Computed values

formula, symmetry, system, method, remark, result
monoclinic hafnium(IV) oxide, P21/c, "technetium replacing hafnium, charge -1, spin 1, about C1 symmetry, nucleus: O with 1 Tc at 2.00 Å and 2 Hf at 2.04 to 2.07 Å, 2.0 Å from the atom with the most spin", r2SCAN on HSE06 geometries, -, eQV_zz/h at the ¹⁷O nucleus -2.34 MHz; Voronoi spin population of the atom 0.072 electrons
alpha-Al₂O₃, -, "Au-on-Al substitution (Au_Al), charge -1, spin 1/2, about C1 symmetry, nucleus: O with 3 Al at 1.82 to 1.95 Å and 1 Au at 2.28 Å, 2.28 Å from the atom with the most spin", r2SCAN on HSE06 geometries, -, eQV_zz/h at the ¹⁷O nucleus 1.85 MHz; Voronoi spin population of the atom 0.100 electrons
beta-Ga₂O₃, -, "complex formed by a Fe-on-Ga substitution and an In-on-Ga substitution (Fe_Ga–In_Ga), charge 0, spin 5/2, on the Ga site with 6 O at a mean 2.00 Å and the Ga site with 6 O at a mean 2.00 Å, about C1 symmetry, nucleus: O with 2 Ga at 1.83 to 1.94 Å and 1 Fe at 1.95 Å, 1.95 Å from the atom with the most spin", r2SCAN on HSE06 geometries, -, eQV_zz/h at the ¹⁷O nucleus 3.94 MHz; Voronoi spin population of the atom 0.159 electrons
rutile GeO₂, P4₂/mnm, "Fe-on-Ge substitution (Fe_Ge), charge +1, spin 3/2, about D2h symmetry, nucleus: O with 3 Ge at 1.87 to 1.90 Å, 3.44 Å from the atom with the most spin, mean of 4 alike", r2SCAN on HSE06 geometries, -, eQV_zz/h at the ¹⁷O nucleus 7.89 MHz; Voronoi spin population of the atom 0.013 electrons
monoclinic ZrO2, P21/c, "Nb on Zr's site next to interstitial H, charge -1, spin 1/2, about C1 symmetry, nucleus: O with 2 Zr at 2.03 to 2.14 Å and 1 Nb at 2.08 Å, 2.08 Å from the atom with the most spin", r2SCAN on HSE06 geometries, -, eQV_zz/h at the ¹⁷O nucleus -1.01 MHz; Voronoi spin population of the atom 0.036 electrons
rock-salt MgO, -, "complex formed by a B-on-Mg substitution and a Sc-on-Mg substitution (B_Mg–Sc_Mg), charge +1, spin 1/2, about Cs symmetry, nucleus: O with 5 Mg at 1.97 to 2.05 Å, 2.77 Å from the atom with the most spin", r2SCAN on HSE06 geometries, -, eQV_zz/h at the ¹⁷O nucleus 1.52 MHz; Voronoi spin population of the atom 0.040 electrons
zircon-type HfSiO₄, -, "Sb-on-Hf substitution (Sb_Hf), charge 0, spin 1/2, about D2d symmetry, nucleus: O with 1 Si at 1.62 Å, 1 Hf at 2.11 Å and 1 Sb at 2.31 Å, 2.31 Å from the atom with the most spin, mean of 4 alike", r2SCAN on HSE06 geometries, this charge is never the stable one, eQV_zz/h at the ¹⁷O nucleus 3.05 MHz; Voronoi spin population of the atom 0.054 electrons
rutile TiO₂, -, "Mo-on-Ti substitution (Mo_Ti), charge 0, spin 1, about C2h symmetry, nucleus: O with 2 Ti at 1.89 to 1.95 Å and 1 Mo at 2.05 Å, 2.05 Å from the atom with the most spin, mean of 2 alike", PBEsol on HSE06 geometries, "the sign means little, as η is near 1", eQV_zz/h at the ¹⁷O nucleus 1.44 MHz
ordered Hf₀.₅Zr₀.₅O₂, Pc, "complex formed by a Mg-on-Hf substitution and a Ta-on-Hf substitution (Mg_Hf–Ta_Hf), polar orthorhombic phase, Hf and Zr in alternate (001) planes, charge -2, spin 1/2, about C1 symmetry, nucleus: O with 1 Ta at 2.01 Å and 2 Zr at 2.07 to 2.15 Å, 2.01 Å from the atom with the most spin", hybrid DFT (HSE06), "the sign means little, as η is near 1", eQV_zz/h at the ¹⁷O nucleus 1.13 MHz; quadrupolar asymmetry parameter ηQ 0.91
hexagonal La₂O₃, -, "Sn-on-La substitution (Sn_La), charge -2, spin 1/2, about C1 symmetry, nucleus: O with 4 La at 2.34 to 2.58 Å, 3.46 Å from the atom with the most spin", r2SCAN on HSE06 geometries, this charge is never the stable one, eQV_zz/h at the ¹⁷O nucleus -1.15 MHz; Voronoi spin population of the atom 0.055 electrons
bixbyite In₂O₃, -, "complex formed by a W-on-In substitution and an In monovacancy (W_In–V_In), charge +1, spin 1/2, on the In site with 6 O at a mean 2.18 Å and the In site with 6 O at a mean 2.19 Å, about C1 symmetry, nucleus: O with 4 In at 2.16 to 2.22 Å, 2.66 Å from the atom with the most spin", hybrid DFT (HSE06), "this charge is never the stable one; the sign means little, as η is near 1", eQV_zz/h at the ¹⁷O nucleus -1.39 MHz; quadrupolar asymmetry parameter ηQ 0.92
low quartz (SiO₂), -, "Hg-on-Si substitution (Hg_Si), charge -1, spin 1/2, about C2 symmetry, nucleus: O with 1 Si at 1.58 Å and 1 Hg at 2.20 Å, 2.2 Å from the atom with the most spin, mean of 2 alike", r2SCAN on HSE06 geometries, "the sign means little, as η is near 1", eQV_zz/h at the ¹⁷O nucleus -4.92 MHz